Computed values

1. amorphous In-Ga-Zn oxide (In:Ga:Zn = 1:3:6), O atom (bonded to 1 Ga and 2 Zn; 3.61 Å from the defect) at an O vacancy holding one H (charge +1; as H on metal; the missing O was bonded to 2 Ga and 1 Zn; nearest metals Ga at 1.8 Å, Ga at 1.8 Å, Zn at 2.6 Å, Zn at 3.2 Å and Ga at 3.4 Å): DFT-r2SCAN (remark: such values missed their lab check; a learned potential made the glass) quadrupole coupling C_Q of ¹⁷O 4.27 MHz, field-gradient asymmetry η 0.12
2. gas-phase ligand exchange via proton transfer Al(CH3)2Cl + CH3C(O)OH → Al(CH3C(O)O)(CH3)Cl + CH4: transition-state theory with Eckart tunneling on r²SCAN-D4//ωB97X-D3(BJ) (remark: the same calculation in ωB97M-V missed its lab check on rates; in ωB97M-V at 300 °C it's limited by collisions, so only an upper bound; overstated, as the saddle lies below the reactants) log10 of the rate constant in cm³ molecule⁻¹ s⁻¹ (100 °C, high-pressure limit) -9.4, log10 of the rate constant in cm³ molecule⁻¹ s⁻¹ (200 °C, high-pressure limit) -9.4, log10 of the rate constant in cm³ molecule⁻¹ s⁻¹ (300 °C, high-pressure limit) -9.3, log10 of the rate constant in cm³ molecule⁻¹ s⁻¹ (400 °C, high-pressure limit) -9.3
3. monoclinic HfO2 (P21/c), Zr on Hf's site next to a vacancy of O, charge -2, on the O site with 4 Hf at 2.14 to 2.25 Å, atom: O with 2 Hf at 1.99 to 2.08 Å and 1 Zr at 2.14 Å, 2.1 Å from the defect: r²SCAN ΔSCF (remark: such values missed their lab check; the ground state's spin is unsure) core-level O 1s binding-energy shift (relative to the same site in the perfect crystal) -0.81 eV, core-level O 1s binding-energy shift (relative to the mean over O's sites in the perfect crystal) -1.05 eV, initial-state part of the O 1s shift (relative to the same site in the perfect crystal) -0.65 eV, final-state (screening) part of the O 1s shift (relative to the same site in the perfect crystal) -0.16 eV
4. orthorhombic TiSi2 (Fddd), freestanding 1.24-nm-thick (010)-oriented thin film, 18-atomic-layer slab, a shortest and c longest, Si termination on both sides, each cut 0.72 Å above the next Ti plane, ordered H overlayer adsorbed on the top side at a coverage of 4.9 atoms nm⁻²: DFT-r2SCAN relaxed interlayer spacing (layers 1 and 2 from the top) 0.655 Å, relaxed interlayer spacing (layers 2 and 3 from the top) 0.711 Å, relaxed interlayer spacing (layers 3 and 4 from the top) 0.532 Å
5. the reaction Al(C2H5)3(g) + NiCp(NO)(g) → NiAl(s) + 5 C2H4(g) + CO(g) + 1/2 N2(g): rev-vdW-DF2 (remark: this method missed its lab check, putting depositions too far uphill) electronic reaction energy 0.45 eV, reaction free energy with each gas at 1 bar (200 °C) -3.01 eV, reaction free energy with each gas at 1 bar (300 °C) -3.67 eV, reaction free energy with each gas at 1 bar (400 °C) -4.31 eV
6. alpha-GaN, (Al_Ga–B_Ga) defect complex, charge +1, spin 1/2, about Cs symmetry, nucleus: N with 4 Ga at 1.95 Å, 2.98 Å from the atom with the most spin, mean of 2 alike: DFT-HSE06 isotropic ¹⁴N hyperfine coupling a 3.84 MHz, axial ¹⁴N hyperfine coupling b (A∥ = a + 2b) 2.39 MHz, quadrupole coupling eQVzz/h of ¹⁴N 0.17 MHz, field-gradient asymmetry η 0.12, net spin on the atom (in its Voronoi cell) 0.041 electrons, net s spin on the atom (in its PAW sphere) 0.002 electrons
7. Ru(0001), with a quarter layer of O in hcp hollows (2×2), gain peak (mostly the antisymmetric deformation of CH3 bonded to C) in the infrared difference spectrum (after less before, reacting groups only, field normal to the surface, 20 cm-1 line width) of the step Pt(MeCp)Me3 → Pt(MeCp)Me2* + Me*, A_cell = 1.0 nm²: r²SCAN+rVV10 (remark: such values missed their lab check in r2SCAN+rVV10; the product may have lower forms) harmonic wavenumber 1475 cm-1
8. dissociation of adsorbed MoO2I into adsorbed MoOI and O on Mo/Si-terminated tetragonal MoSi2(110): optB88-vdW//rev-vdW-DF2 (remark: this method puts whole depositions too far uphill) reaction energy (each species adsorbed separately) -0.08 eV
9. clean strained Si(001)-(2×1), ε_∥ = +3.0%, reaction In (second layer) + Si (top layer) → In (top layer) + Si (second layer) (direct exchange between the top two layers; the two bonded atoms swap places directly, with no adatom or vacancy to help), lateral cell area of 2.51 nm²: r²SCAN+rVV10 (remark: a bare dimer is flat rather than buckled in some state; its electronic state is in doubt; on this stretched face a flat dimer may be lower) zero-point correction to the activation barrier -0.03 eV
10. tetragonal IrO2 (P42/mnm), one I atom captured by the O monovacancy, iodine with 4 Ir and 6 O in its coordination shell: DFT-r2SCAN Bader charge of I 0.62 e, Bader volume of I 18.5 Å³
11. Bi at the Σ3 (112)[1-10] symmetric tilt grain boundary in bcc Mo, one solute atom per 0.73 nm²: DFT-r2SCAN (remark: only its sign was checked against measurements) Rice-Wang change in the work of separation per solute atom (negative if embrittling) (solute at its most stable site on either fracture surface) -4.05 eV, change in the work of separation per area (solute at its most stable site on either fracture surface) -0.89 J/m²
12. cubic CoAl (Pm-3m), equitriaxial tensile stress state: DFT-r2SCAN (remark: not checked against measurements; run without spin, though a magnetic state lies lower at the highest stress) ideal hydrostatic tensile strength (first peak of the true stress) 33.9 GPa, engineering mean linear strain at the peak stress 16 %, ratio of the ideal strength to the triaxial modulus 3B 0.057
13. gaseous PbF2, name: lead difluoride: binary-encounter-Bethe (BEB) theory on G0W0 levels//ωB97X-D3(BJ) (remark: not checked against measurements; too low, as an outer core shell is left out) electron-impact ionization rate coefficient (Maxwellian electrons, kT = 2 eV) 6.5e-17 m³/s, electron-impact ionization rate coefficient (Maxwellian electrons, kT = 3 eV) 7.4e-16 m³/s, electron-impact ionization rate coefficient (Maxwellian electrons, kT = 5 eV) 6e-15 m³/s, electron-impact ionization rate coefficient (Maxwellian electrons, kT = 10 eV) 3.6e-14 m³/s
14. anatase TiO2, point defect Co_Ti, charge 0, spin 1/2, about C2v symmetry, nucleus: O with 1 Co at 1.88 Å and 2 Ti at 1.94 to 2.00 Å, 1.88 Å from the atom with the most spin, mean of 2 alike: PBEsol on HSE06 geometries (remark: a lower, rearranged state exists) isotropic ¹⁷O hyperfine coupling a -7.43 MHz, axial ¹⁷O hyperfine coupling b (A∥ = a + 2b) -7.32 MHz, quadrupole coupling eQVzz/h of ¹⁷O -5.36 MHz, net spin on the atom (in its Voronoi cell) 0.036 electrons
15. Re_3 cluster on monolayer WS2, without surface reaction: rev-vdW-DF2 (remark: the same calculation in r2SCAN+rVV10 missed its lab check; rests on an intact structure that is metastable against reacting with the surface) energy of the heaped or upright form less the flat-lying form -1.27 eV
16. clean Pd(111), Ru atom (bonded to 4 O) of intact adsorbed RuO4, adsorption density 0.95 nm⁻²: r²SCAN+rVV10 shortest bond length Ru-O 1.69 Å, longest bond length Ru-O 1.77 Å, height above the adsorbate-free surface's top heavy atom 2.7 Å
17. amorphous Ga-Zn oxide (Ga:Zn = 1:5), Zn atom (bonded to 4 O; 3.06 Å from the defect) at interstitial H (charge -1; as H on metal; nearest metals Zn at 1.7 Å, Ga at 1.8 Å, Zn at 2.2 Å, Zn at 3.0 Å and Zn at 3.1 Å): DFT-r2SCAN (remark: such values missed their lab check; a learned potential made the glass; usually not the lowest form at this charge) quadrupole coupling C_Q of ⁶⁷Zn 14.5 MHz, field-gradient asymmetry η 0.81
18. reaction Rh(EtCp)(CO)2(g) + 0.1786 CH3CH2OH(g) → Rh(s) + 5/7 cyclo[C(CHCH3)CHCHCHCH](g) + 2.179 CH2CO(g): RPBE//rev-vdW-DF2 (remark: this method missed its lab check, putting depositions too far uphill) electronic reaction energy 2.64 eV, reaction free energy with each gas at 1 bar (200 °C) 1.06 eV, reaction free energy with each gas at 1 bar (300 °C) 0.78 eV, reaction free energy with each gas at 1 bar (400 °C) 0.50 eV
19. glassy ZrO2, reaction Zr-O + CH3OH → Zr-OCH3 + H-O of one molecule with one Zr-O bond, a 2.18-Å bond chosen so that the product is low in energy, with 6 O on the attacked Zr and 4 Zr on the leaving O at 100°, 103° and 106° to the bond: transition-state theory on r²SCAN+rVV10 (remark: not checked against measurements; a learned potential made the glass; other bonds change too; may be several orders of magnitude too high; the search is unsure in glasses with a metal; the attacked bond doesn't fully break; no tunnelling or back reaction) log10 of the rate constant in s⁻¹ (once the molecule is beside the bond, 25 °C) -9.4, log10 of the rate per bond in s⁻¹ (in equilibrium with the gas at 1 bar, 25 °C) -25.5
20. interstitial C near the interface of SiO2 on the polar faces of 4H-SiC (model 3), 1.9 Å into the 4H-SiC from interface 1, the Si face, (0001), of 4H-SiC against SiO2, bonded to 1 C + 2 Si at charge +2, bonded to 4 Si at charge -2, Fermi level at the VBM of 4H-SiC, against graphite: DFT-r2SCAN (remark: one site in one model; its depth differs with its charge; not checked against measurements) formation energy (charge +2) 4.44 eV, formation energy (charge +1) 4.73 eV
21. zincblende CdTe, (Br_Te–V_Cd) defect complex, charge -1, atom: Br with 3 Cd at 2.84 Å, part of the defect: r²SCAN ΔSCF (remark: such values missed their lab check, which had only other elements) core-level Br 3d binding-energy shift (relative to Br on Te's site at charge +1) -0.70 eV, initial-state part of the Br 3d shift (relative to Br on Te's site at charge +1) -0.80 eV, final-state (screening) part of the Br 3d shift (relative to Br on Te's site at charge +1) 0.10 eV
22. dissociation of adsorbed SiH3CH3 into adsorbed CH3 and SiH3 on Si-terminated TaSi2(10-12) with 15.7 preadsorbed F atoms per nm², lateral cell area: 1.53 nm²: harmonic transition-state theory on optB88-vdW//rev-vdW-DF2 (remark: the same calculation in rev-vdW-DF2 missed its lab check on clean surfaces' barriers; the surface itself rearranges; the layer rearranges into a lower form than its reference; the layer has a lower arrangement that the search missed; the barrier may be too high, as the path starts above the reactants' lowest state; counts from the reactant's rearranged layer; the top may be too high, as its layer is in a higher form than the reactant's; the search may have missed a lower arrangement of the layer; may include a further rebuilding of the surface) log10 of the forward rate constant in s⁻¹ (200 °C) -5.5, log10 of the forward rate constant in s⁻¹ (300 °C) -2.5, log10 of the forward rate constant in s⁻¹ (400 °C) -0.4
23. reaction Ir(MeCp)(cod)* → Ir(MeCp)* + cod* on Ir(211) precovered with 7.7 NH per nm², 1.82 nm² cell, cod: 1,5-cyclooctadiene: rev-vdW-DF2 (remark: this method missed its lab check on clean surfaces' barriers; DFT didn't follow the whole path) activation barrier from the adsorbed reactant 1.60 eV, energy of the transition state relative to the gas-phase reactant 0.59 eV
24. RuAl (Pm-3m), Hf migration by the vacancy mechanism, starting from Hf on Ru's site and a vacancy of Ru, whose lowest pair has Hf moved to Al's site: PBEsol on r²SCAN geometries (remark: not checked against measurements; the host rearranges differently round the pair and the lone vacancy) solute-vacancy binding energy (positive if they attract) 0.50 eV